Calculated properties

gaseous ReO⁺, quintet, cation of: rhenium monoxide by PBE0-D3(BJ)//ωB97X-D3(BJ) (remark: the singlet is spin-contaminated, so the true gap may differ much; a ground state's spin is unsure) -> singlet–quintet electronic energy gap, E(singlet) − E(quintet) 0.48 eV
gaseous RuMeCl, name: chloro(methyl)ruthenium by r²SCAN-D4//ωB97X-D3(BJ) (remark: the singlet is spin-contaminated, so the true gap may differ much; a ground state's spin is unsure) -> singlet–quintet electronic energy gap, E(singlet) − E(quintet) 0.52 eV
gaseous MoSF⁻, quintet, anion of: fluorosulfidomolybdenum by B2GP-PLYP-D3(BJ)//ωB97X-D3(BJ) (remark: the singlet is spin-contaminated, so the true gap may differ much; a ground state's spin is unsure) -> singlet–quintet electronic energy gap, E(singlet) − E(quintet) 0.33 eV
gaseous MoCl2(PMe3)2, name: dichlorobis(trimethylphosphine)molybdenum by B2GP-PLYP-D3(BJ)//ωB97X-D3(BJ) (remark: the singlet is spin-contaminated, so the true gap may differ much; a ground state's spin is unsure) -> singlet–quintet electronic energy gap, E(singlet) − E(quintet) 0.18 eV